Calculated properties

Q: What does r2SCAN molecular dynamics give for the recoil ejection of Ge from the surface of fluorinated rutile GeO2(110), with 5.6 terminal F and 5.6 bridging F per nm² (outward normal kick, Ge site with 4 Ge-O and 2 Ge-F bonds to the surface, 1.96 Å down from the uppermost atom, 1.07 nm² surface cell at 0 K) (remark: not checked against measurements)?
A: The estimated outward kinetic energy of the ejected GeF2 after a recoil of 17.16 eV is 1.15 eV, the estimated outward kinetic energy of the ejected GeF2 after a recoil of 18.29 eV is 2.74 eV, the estimated outward kinetic energy of the ejected GeF2 after a recoil of 20.78 eV is 3.24 eV and the estimated outward kinetic energy of the ejected GeF2 after a recoil of 22.95 eV is 3.47 eV.